* AlN (aluminium nitride), Ti–H defect pair (Ti_Al–H_i), charge -1, spin 1/2, about Cs symmetry, nucleus: Al with 4 N at 1.83 to 1.91 Å, 3.17 Å from the atom with the most spin, mean of 2 alike: PBEsol on HSE06 geometries (remark: the sign means little, as η is near 1) ²⁷Al CQ 3.27 MHz